Compound; Symmetry; Theory; Wavelength (dip in reflectance) [nm]; Reflectance (dip in reflectance) [%]
Na₂AsS₂; C2/m, monoclinic; DFT (r2SCAN); 510; 13
TiVMoRh; P4mm, tetragonal; DFT (r2SCAN); 420; 54
IrBi₂; P2₁/c, monoclinic; r2SCAN+rVV10; 660; 51
Ca₃Au₄In₂; C2/m, monoclinic; DFT (r2SCAN); 630; 54
Pd₃AuSb₆Te₂; R3̄, rhombohedral; DFT (r2SCAN); 720; 58
BaAuAs2; Cmcm; r2SCAN+rVV10; 430; 35
Ca₆CuAg₅; Cmmm, orthorhombic; DFT (r2SCAN); 720; 59
Fe5Co3; P4/mmm; DFT (r2SCAN); 490; 49
Sr₆PtAu₅; Cmmm, orthorhombic; DFT (r2SCAN); 620; 29
La4MgCo; F-43m; DFT (r2SCAN); 440; 57
BaCu5In; I-4m2; DFT (r2SCAN); 480; 48
CaNi₂Ga; R3̄m, rhombohedral; DFT (r2SCAN); 550; 46
Ca2Ni3AlP4; P-4m2; DFT (r2SCAN); 690; 35
Sc₄Cu₃Ag; Pmmm, orthorhombic; DFT (r2SCAN); 480; 28
MgRhGa; I4mm, tetragonal; DFT (r2SCAN); 520; 42
CaLa₄Au₅; P4/mmm, tetragonal; DFT (r2SCAN); 390; 23